Calculated properties

compound & space group & functional & remark & result \\
\hline
monoclinic HfZrTi₂Si₄ & Pm, no. 6 & SevenNet-l3i5 (machine-learned potential) & - & min. optical phonon freq. at Γ (imag. as negative) 117.1 cm-1 \\
hexagonal TaHfC₂ & P6̄m2, no. 187 & revTPSS & doubtful: it includes the strain energy of another functional's geometry & formation energy -0.33 eV per atom \\